Simulation summary

crystal  space group  system  theory  formation energy ΔEf with the Fermi level at the center of the bandgap [eV]
PdTa2S6  C2/m  substitutional Mo on the Ta site, under the most favorable growth conditions for the defect  r2SCAN+rVV10 with HSE06 band edges  0.98